According to rev-vdW-DF2, an ordered monolayer of the phosphonic acid C2H7O3P (R-PO(OH)2 → RPO3H* + H*, R = ethyl, H* on a surface anion) on bare AlN(10-10) (4.32 molecules per nm², 2 per cell) (remark: protons moved, so the layer isn't quite the equation's product; the molecules pull a cation off the surface, and may etch it) has an average number of molecule–surface bonds of 3 per molecule and a mean bonding distance between oxygen in the molecule and aluminum in the surface of 1.84 angstrom.
At the RPBE//rev-vdW-DF2 level, SiHCl2 on dmap-precovered Ni/Si-terminated NiSi(111) (1.9 dmap/nm²) (1.54 nm² cell, dmap: 1-dimethylamino-2-propoxide) (remark: the same calculation in rev-vdW-DF2 missed its lab check on clean surfaces; the layer has a lower arrangement that the search missed; the clean surface's cell may differ in width) shows a ΔE_ads relative to the clean surface (positive = weaker adsorption) of -0.17 eV.
According to r2SCAN+rVV10, a 3-atom Sn cluster on α-cristobalite SiO2(101) with 2.4 OSiMe3 and 2.4 OH per nm² (lowest form found, unreacted with the surface) (remark: this method missed its lab check; an atom lies within the surface; may include a change of the surface itself; includes the cost of raising sunken adatoms to the surface) has a binding energy per atom relative to isolated adatoms (positive = bound) of 1.31 eV and a reaction energy for cluster(N) → cluster(N−1) + isolated adatom, all adsorbed of 2.16 eV.
According to PBEsol on r2SCAN geometries, P on Ta's site in amorphous Ir45Ta55 (mean over sites) (remark: not checked against measurements; a learned potential made the glass; only 1 site gave a value; sites were chosen for an easy hop of the host's atom) has a binding energy to a neighboring Ta vacancy (positive = attractive) of -0.57 eV.
At the r2SCAN level, a Ga atom (with a share of the trapped electrons; neighbours O at 1.87, 1.89 and 1.92 Å; nearest metal Ga at 2.46 Å; 1.53 Å from the defect) at an O vacancy (charge 0; the missing O was bonded to 3 Ga; nearest metals Ga at 1.4 Å, Ga at 1.5 Å, Ga at 2.8 Å, Ga at 3.2 Å and Ga at 3.3 Å) in amorphous Ga2O3 (remark: a learned potential made the glass) shows a change in s-orbital occupation in the atomic sphere relative to the same atom in the defect-free structure of 0.07.
According to HSE06 + one-dimensional multiphonon theory, Tc on the Mg site in periclase (MgO) (net magnetization 2 μB (q = +1), 1 μB (q = 0)) (remark: the carrier changes its orbital on the way; from an extrapolated curve; other routes probably dominate; such values missed their lab check badly, and real capture can be far faster) has an electron capture cross section by direct multiphonon emission at 300 K for the defect in charge state +1 of 1.2e-23 cm², an electron capture cross section by direct multiphonon emission at 150 K for the defect in charge state +1 of 1.7e-23 cm², an electron capture cross section by direct multiphonon emission at 450 K for the defect in charge state +1 of 1.5e-23 cm², an electron trapping coefficient at 300 K via direct multiphonon emission, trap charge state +1 prior to capture of 2.4e-16 cm³/s and an Eσ for electron capture near 300 K, initial charge state q = +1 of 0.00 eV.
At the PBE0-D3(BJ)/SMD//B3LYP-D4 level, the aqueous cleavage of the Si-F bond of Si(OH)3-F by water (4 further explicit waters, in pure water, associative path) (remark: this method missed its lab check) shows a Gibbs energy change ΔG for forming the prereaction complex from the separated reactants at 25 °C of 3.8 kJ mol⁻¹, a G_rel of the 1st TS (forming Si–O bond, 25 °C, zero at separated reactants) of 43.3 kJ mol⁻¹, a free energy of intermediate 1 (adduct) at 25 °C with respect to the separated reactants of 31.1 kJ mol⁻¹, a free energy of intermediate 2 (an adduct) with respect to the isolated reactants at 25 °C of 43.5 kJ mol⁻¹, a Gibbs free energy of TS3 (Si-F bond cleavage) relative to the separated reactants at 25 °C of 69.5 kJ mol⁻¹ and a Gibbs free energy of the product complex relative to the separated reactants at 25 °C of 22.1 kJ mol⁻¹.
At the HSE06 level, Nb on the Hf site adjacent to F on the O site in monoclinic HfO2 in P21/c (charge -1, spin 1/2, on the O site with 3 Hf at a mean 2.08 Å, about C1 symmetry, nucleus: Hf with 6 O at 2.04 to 2.20 Å and 1 F at 2.22 Å, 3.58 Å from the atom with the most spin) (remark: hardly checked against measurements for such a metal; this charge is never the stable one; the isotropic part lacks core polarization) shows a hafnium-177 hyperfine interaction tensor eigenvalue closest to zero of 5.90 MHz, a ¹⁷⁷Hf HFC principal value Aii (second largest in magnitude) of 6.30 MHz and a ¹⁷⁷Hf HFC principal value Aii (greatest in magnitude) of 6.83 MHz.
According to rev-vdW-DF2, the band of the O-H stretch of OH bonded to Ga (one mode per cell) at the reacting site after the step O-AlCl2* + H2O → O-AlCl(OH)* + HCl (earlier: AlCl3 monomer binds at O-H and loses Cl as HCl) on a-InGaZnO4 (6.9 OH/nm²) (1.2 nm² supercell) (remark: such values missed their lab check in r2SCAN+rVV10; one small patch, and a learned potential made the glass; the product may have lower forms) has a harmonic vibrational frequency of 3671 cm-1.
According to rev-vdW-DF2, the carbon-depositing step CCCHCHCHCC* → CCHCHCHCC* + C* on the (100) face of rhodium (remark: not checked against measurements) has a ΔrE for separately adsorbed species of -0.51 eV.
According to HSE06, an O vacancy (charge +1; the missing O was bonded to 1 Ga and 3 Zn; nearest metals Zn at 1.4 Å, Ga at 1.6 Å, Ga at 3.2 Å, Zn at 3.2 Å and Ga at 3.6 Å) in a-In–Ga–Zn–O with cation ratio In:Ga:Zn = 1:3:2 (remark: not checked against measurements; a learned potential made the glass) has an energy above the average of the two neighbouring charge states (positive values indicate a form that is never stable) of 1.10 eV.
According to RPBE//rev-vdW-DF2, the reaction Ir(EtCp)(chd)* → Ir(cyclo[C(CHCH3)CHCHCHCH])(chd)* + H* on Ir(211) precovered with 7.7 O per nm² (1.82 nm² cell, chd: 1,3-cyclohexadiene) (remark: an adsorbate's ring lies on the surface, and has nearly left its metal; DFT didn't follow the whole path; the reactant is unbound in this method, so this means little) has an activation barrier relative to the adsorbed reactant of 0.55 eV.